Simulation summary

Formula, Space group, System, Method, Result
RhBr3, C2/m, at 2 GPa, PBEsol+DMFT, largest lasting moment of a d shell in the paramagnet 0.047 μB; largest instantaneous moment of a d shell 1.131 μB
orthorhombic TiIr2, #65, -, PBEsol+DMFT, largest lasting moment of a d shell in the paramagnet 0.056 μB; largest instantaneous moment of a d shell 1.564 μB; mass enhancement of the quasiparticles 1.033
ZrTiPd, P4/nmm, -, PBEsol+DMFT, largest lasting moment of a d shell in the paramagnet 0.141 μB; largest instantaneous moment of a d shell 1.666 μB; mass enhancement of the quasiparticles 1.089
WNi4, I4/m, -, PBEsol+DMFT, largest lasting moment of a d shell in the paramagnet 0.090 μB; largest instantaneous moment of a d shell 1.043 μB; mass enhancement of the quasiparticles 1.375